Simulation summary

With DFT-HSE06, we obtain for triclinic Rb₂Pb₂Pt₂O₇ [P1̄] a magnetic moment per atom of 0.0 μB per atom.

Calculations on the (010) orthorhombic La₃As₂Cl surface [Immm] with DFT-r2SCAN yield a surface energy σ of 0.6 J/m2.

With r2SCAN+rVV10, we obtain for monoclinic NbNi₂Te₃ [P2₁/m] a bulk elastic modulus of 38 GPa.

With Boltzmann equation in r2SCAN+rVV10, we obtain for orthorhombic Cu₂SiS₃ [Cmc2₁] a Wigner coherence term as a fraction of the total lattice thermal conductivity at 300 K (r2SCAN, Boltzmann transport) of 2.00 %, a max/min LTC anisotropy at 300 K (DFT-r2SCAN + BTE) of 1.13, a lattice thermal conductivity along the least conductive direction at 300 K (BTE, r2SCAN) of 6.15 W/(m·K), a mean fractional phonon linewidth at T = 300 K from r²SCAN Boltzmann transport calculations of 2.60 % and a κl,avg (300 K, phonon BTE, r2SCAN) of 6.44 W/(m·K). Measurements on it find a thermal conductivity of 2.3 W/(m K) (high-temperature form, 300 K).